Computed values

Q: What does r²SCAN on HSE06 geometries give for the Zn–Zn complex (Zn_In–Zn_In) in bixbyite indium sesquioxide (charge -1, spin 1/2, on the In site with 6 O at a mean 2.18 Å and the In site with 6 O at a mean 2.19 Å, about C1 symmetry, nucleus: In with 6 O at 2.14 to 2.25 Å, 2.25 Å from the atom with the most spin) (remark: this charge is never the stable one)?
A: The CQ(¹¹⁵In) is -62.7 MHz and the atomic spin population (Voronoi partitioning) is -0.008 electrons.

Q: What does DD-PBE0 on HSE06 geometries give for the N–vacancy complex (N_O–Va_In) in IGZO in No. 10 (Ga and Zn ordered in rows, charge -1, spin 1/2, on the In site with 6 O at a mean 2.19 Å and the O site with 1 Ga and 3 In at a mean 2.15 Å, about C1 symmetry, nucleus: In with 5 O at 2.10 to 2.27 Å and 1 N at 2.23 Å, 2.23 Å from the atom with the most spin) (remark: this charge is never the stable one)?
A: The CQ(¹¹⁵In) is -90.6 MHz and the atomic spin population (Voronoi partitioning) is -0.002 electrons.